First-principles data

* orthorhombic BaCuSn4 (Cmcm, #63): DFT-r2SCAN Cu–Sn nearest-neighbor distance 2.68 Å, Sn–Sn nearest-neighbor distance 2.98 Å, Ba–Sn nearest-neighbor distance 3.49 Å
* monoclinic Sc3PdGe3 (C2/m, #12): DFT-r2SCAN Sc 3d PDOS at EF (states/eV/Sc atom) 0.62, Pd 4d PDOS at EF (states/eV/Pd atom) 0.17, Ge 4s PDOS at EF (states/eV/Ge atom) 0.007, Ge 4p PDOS at EF (states/eV/Ge atom) 0.21
* ZnNi2O4 (P1): r2SCAN+U shifted to the HSE06 gap calculated E_onset − Eg 0.35 eV, energy at which direct absorption first reaches 10 per micrometre 1.70 eV, direct-transition absorption coefficient α(589 nm) 23 per μm, theoretical maximum power conversion efficiency of a 0.5 μm thick solar cell from direct absorption 24.7 %
* Ta5RhIr4 (P4/mmm): DFT-r2SCAN L* value 76, CIE 1976 a* coordinate -3, b* (CIELAB color) -6, chroma in the CIE L*a*b* colour space 7